Crystal; Space group; Case; Theory; Electronic density of states near the Fermi level (within about 0.4 eV) [states/eV per atom]
Ti3C2Si; P63/mmc; -; r²SCAN+rVV10; 0.294
Ca2RuNiGe2; P-4m2, tetragonal; Ir(Ru), site fraction 1/4; hybrid DFT (HSE06); 0.416
Ru5Ni3; P-6m2; Ag substituting for Ru (site 2 of 3), 5% Ag; optB86b-vdW; 1.274
AlB2-type MoB2; -; Zn(Mo), site fraction 1/8; hybrid DFT (HSE06); 0.330
Ta2NbVN4; Pmm2, orthorhombic; -; DFT (r2SCAN); 0.102
Ag3CuAl2; P3m1, trigonal; Ga(Al) (site 2 of 2), site fraction 1/8; HSE12s; 0.246
Pd5CuSe8; I-4m2, tetragonal; V(Pd)^0 (6-fold site), cell size N_atoms = 28; hybrid DFT (HSE06); 0.361
Pd3Ge; Pnma, orthorhombic; -; DFT (PBEsol); 0.275
Ti; P6/mmm, hexagonal; Si(Ti) (11-fold site), site fraction 1/36; vdW-DF3-opt2; 1.213
anti-CdI2-type Ta2C; -; Ir(Ta), site fraction 1/18; MS-B86bl; 0.318
YIrZn; Cmcm, orthorhombic; Pt(Ir), site fraction 1/12; DFT (PBEsol); 0.486
Mg5Pt6Al; Immm, orthorhombic; Pt(Mg)^0 (site 2 of 3), cell size N_atoms = 24; hybrid DFT (HSE06); 0.194
Ti6Ni7Al16; Fm-3m; neutral Ni vacancy (site 1 of 2), 29-atom cell; BEEF-vdW; 0.503
ZrTa2; Fd-3m, cubic; Ta(Zr)^0, cell size N_atoms = 24; DFT (r2SCAN); 1.748
Si4C3Ge; Pmm2, orthorhombic; N(C) (site 2 of 2), site fraction 1/12; DFT (PBEsol); 0.098
Zr6RuIn; R-3, rhombohedral; V(Ru)^0, cell size N_atoms = 32; r²SCAN+D3(BJ); 0.952